According to r2SCAN+rVV10, zinc blende AlN doped with 4.17% Er on the cation sites (zero external stress, random alloy modelled by one Al₄₆Er₂N₄₈ SQS) (remark: not checked against measurements) has a ΔE relative to wurtzite of 55.0 meV per formula unit.

At the r2SCAN level, an O vacancy with added F near the HfO₂/Si(001) interface (0.3 Å into the amorphous HfO2 from interface 1, the upper (001) face of Si against HfO2) (remark: one site in one model; the defect moves or rebonds away from this site; a nearby site is lower; not checked against measurements) shows a binding energy (positive if bound) relative to interstitial F 6.0 Å into the amorphous HfO2 (Fermi level at the VBM of Si) of 1.85 eV, a binding energy (positive if bound) relative to interstitial F 6.0 Å into the amorphous HfO2 (Fermi level at mid-gap of Si) of 1.09 eV and a binding energy (positive if bound) relative to interstitial F 6.0 Å into the amorphous HfO2 (Fermi level at the CBM of Si) of 0.33 eV.

At the r2SCAN level, an O atom (neighbours Zn at 2.10 Å (which has 4 O), In at 2.13 Å (5 O), In at 2.15 Å (6 O), In at 2.21 Å (6 O)) in indium zinc oxide (amorphous, 2 In per 1 Zn) (defect-free, melt-quenched sample 2) (remark: not checked against measurements; a learned potential made the glass) shows an initial-state ΔBE(O 1s) vs. the O mean in the defect-free film of 0.27 eV.

At the PBE0-D3(BJ)/SMD//B3LYP-D4 level, the reaction between H₂O₂ and Zn(OH)(OGa(OH)₂(H₂O))(H₂O)₂ in water yielding Ga(OH)₂(OOH)(H₂O) and Zn(OH)₂(H₂O)₂ (solutes in molecular (undissociated) form, 1 M in pure water, implicit solvation only) (remark: checked against only a few measurements) shows a free-energy change ΔG from reactants to products at 25 °C of 82.7 kJ mol⁻¹.

According to DD-PBE0 on HSE06 geometries, the nitrogen-vacancy pair (NO–VO) in monoclinic HfO₂ (P2₁/c) (charge 0, spin 1/2, on the O site with 4 Hf at a mean 2.20 Å and the O site with 3 Hf at a mean 2.08 Å, about C1 symmetry, nucleus: Hf with 5 O at 2.05 to 2.25 Å and 1 N at 2.08 Å, 3.44 Å from the atom with the most spin) (remark: hardly checked against measurements for such a metal; the orbital term is left out, and may be large; the isotropic part lacks core polarization) has an isotropic hyperfine coupling constant of ¹⁷⁷Hf of 37.5 MHz and a ¹⁷⁷Hf anisotropic hyperfine parameter b (A∥ = a + 2b) of 7.42 MHz.

According to scalar-relativistic Hartree-Fock, an isolated neutral H–Re atom pair (lowest-energy state found, with respect to the isolated atoms) (remark: not checked against measurements; lacks spin-orbit coupling, which matters here) has an energy relative to the separated atoms at R = 1 Å of 9.222 eV, an energy relative to the separated atoms at R = 1.1 Å of 5.126 eV, an energy relative to the separated atoms at R = 1.2 Å of 2.536 eV, an energy relative to the separated atoms at R = 1.3 Å of 0.925 eV and an energy relative to the separated atoms at R = 1.4 Å of -0.042 eV.

According to r2SCAN+rVV10, NdScO₃ with the perovskite structure (Pnma, stress-free, axes a_pc ≤ b_pc ≤ c_pc) has a unit-cell edge length a of 3.996 Å, a b-axis length of 4.013 Å, a unit cell parameter c of 4.013 Å and a formula-unit volume of 64.31 Å^3.

At the r2SCAN+rVV10 level, the reaction Ge-H* + HfCl4 → Ge-Cl* + HfHCl3 (ligand's swap with surface hydrogen) on Ge(100)-(2×1):H, one H per surface dimer atom (1.28 nm² supercell) (remark: not checked against measurements) shows a ΔE_ads before reaction (negative if bound) of -0.56 eV, a ΔE_rxn from the separated reactants to the separated products of 1.34 eV, a reaction energy excluding product desorption (separated reactants to adsorbed products) of 0.54 eV and a ΔE_des of the gaseous product of 0.80 eV.

At the r2SCAN ΔSCF on r2SCAN+rVV10 geometries level, a surface O atom (bonded to Si, and to W of the adsorbate; 0.1 Å above the adsorbate-free surface's top heavy atom) beside the adsorbed product of the step O-WF5* + H2O → O-WF4(OH)* + HF (earlier: WF6 binds at O-H and loses F as HF) on (101) face of alpha-cristobalite SiO₂ carrying 4.9 hydroxyls per square nanometre as single silanols (at a coverage of 0.61/nm²) (remark: its lab check passed, but had no case like this; the product may have lower forms) shows an O 1s binding energy (referenced to the vacuum level of the adsorbate-free surface, calibrated to one measured line) of 537.91 eV, an O 1s binding energy shift relative to the substrate peak of -0.06 eV, an initial-state contribution to the substrate-referenced oxygen 1s binding-energy shift of 0.60 eV and an O 1s final-state shift vs. the substrate line of -0.66 eV.

According to r2SCAN+rVV10, NiCp2 adsorbed on Si(100)-(2×1), with one H on each dimer atom (non-dissociative adsorption, θ = 0.85 nm⁻²) (remark: not checked against measurements; at best metastable, as a reacted form is lower in r2SCAN+rVV10) has an adsorption energy, negative when adsorption is favourable of -0.49 eV.

At the ωB97M-V/C-PCM//B3LYP-D4 level, the aqueous cleavage of the Ge-H bond of GeH(GeH3)2-H (a cluster model of germanium) by HF with H3O⁺ (1 M pre-complexed etchant, +3 explicit H2O, direct reaction, no adduct formed) (remark: this method missed its lab check; ωB97M-V's barriers for Ge and SiGe are far above those from measured etch rates) shows a Gibbs free energy of activation ΔG‡ at 25 °C for the greatest climb from the reactants or any previously reached minimum of 148.6 kJ mol⁻¹ and a common logarithm of the transition-state theory (TST) rate per bond per second with 1 molar pre-associated etchant at 25 °C of -13.2.

According to harmonic transition-state theory on r2SCAN+rVV10//rev-vdW-DF2, CH₃N(CH)CH₂* + O* → CH₃N(C)CH₂* + OH* on Mo(110) (remark: the same calculation in rev-vdW-DF2 missed its lab check on barriers) has a log10 of the site-normalized forward rate constant in s⁻¹ at unit coverages, 200 °C of 0.9, a log10 of the site-normalized forward rate constant in s⁻¹ at unit coverages, 300 °C of 3.0, a log10 of the site-normalized forward rate constant in s⁻¹ at unit coverages, 400 °C of 4.5 and a log10 of the site-normalized backward rate constant in s⁻¹ at unit coverages, 300 °C of 9.8.